Calculations on the CH3C(C)CHCCH3/Ru(0001) adsorption system with r2SCAN+rVV10//rev-vdW-DF2 (remark: the same calculation in rev-vdW-DF2 missed its lab check) yield a formation energy referenced to gas-phase CH4 and H2 of 4.49 eV.